Computed values

Calculations on Ba2NbN3 (C2/c) with hybrid DFT (HSE06) yield a calculated electronic band gap of 2.95 eV.